Calculated properties

At the LDA level, rhombohedral MnCoS2 (space group R-3m) shows a mean density of states in a window of roughly ±0.2 eV centred on EF of 0.847 states/eV per atom, a mean magnitude of the group velocity on the Fermi surface of 2.833 10⁵ m/s, a spin polarization P close to the Fermi level of -44.11 % and a maximum local spin moment of 3.756 Bohr magnetons.

According to PBE, the monoclinic ordered Hf0.5Ti0.5Si2(001) surface (space group P2/c) (8.4 Å film) has a mean density of states in a window of roughly ±0.2 eV centred on EF of 0.539 states/eV per atom.

According to revPBE, a (110)-oriented film of Li2GaPTe (about 10 Å thick (on the ordered crystal's own axes), with Cu for the outermost Li) has a mean density of states in a window of roughly ±0.2 eV centred on EF of 0.279 states/eV per atom.

According to PBEsol, the orthorhombic HfTa3(010) surface (space group Cmmm) (9.5 Å film) has a mean density of states in a window of roughly ±0.2 eV centred on EF of 1.554 states/eV per atom.

At the PBE level, TaNbC2 (space group P4/mmm) shows a mean density of states in a window of roughly ±0.2 eV centred on EF of 0.337 states/eV per atom and a mean magnitude of the group velocity on the Fermi surface of 8.639 10⁵ m/s.

According to LDA, the tetragonal FeCoNi(100) surface (space group I4mm) (3.7 Å film) has a mean density of states in a window of roughly ±0.2 eV centred on EF of 1.319 states/eV per atom, a spin polarization P close to the Fermi level of -75.44 % and a maximum local spin moment of 2.958 Bohr magnetons.

At the PBEsol level, the trigonal TaMoN2(10-10) surface (space group P-3m1) (7.4 Å film) shows a mean density of states in a window of roughly ±0.2 eV centred on EF of 0.442 states/eV per atom.

According to r2SCAN+rVV10, an ultrathin sheet of rhombohedral niobium disulphide (space group R-3m) (3 layers) has a mean density of states in a window of roughly ±0.2 eV centred on EF of 0.553 states/eV per atom.

According to LDA, the (100) surface of epsilon-Ag3Sn (space group Pmmn) (4.8 Å film) has a mean density of states in a window of roughly ±0.2 eV centred on EF of 0.495 states/eV per atom.

According to PBEsol, the (11-20) surface of BaGa4Sn (space group P3m1) (4.8 Å film) has a mean density of states in a window of roughly ±0.2 eV centred on EF of 0.347 states/eV per atom.

According to LDA, the hexagonal titanium(II) selenide(10-10) surface (space group P6_3/mmc) (11.6 Å film) has a mean density of states in a window of roughly ±0.2 eV centred on EF of 0.924 states/eV per atom.

At the LDA level, the CuAl2-type Ta2Ni(101) surface (space group I4/mcm) (5.6 Å film) shows a mean density of states in a window of roughly ±0.2 eV centred on EF of 1.065 states/eV per atom.